Computed values

PET-OMAD-S (machine-learned potential) run on BiInSb2Te6 [No. 5], C2 ordered phase, 58% dissimilar pairs finished: atomic volume = 31 A^3/atom
MACE-MPA-0 (machine-learned potential) run on Ge6SSeTe4 [No. 8] finished: minimum optical phonon frequency ω_min at the Γ point (imaginary modes negative) = 24.53 cm^-1